Simulation summary

GGA-PBEsol run on diffusion of the pair of substitutional Sb and a vacancy on Si sites along the (101) twin boundary in C54 TiSi2, with a the shortest axis and c the longest (remark: not checked against measurements) finished: defect segregation energy, E_seg, from the TiSi2 bulk to the boundary (negative for attraction) = -1.11 eV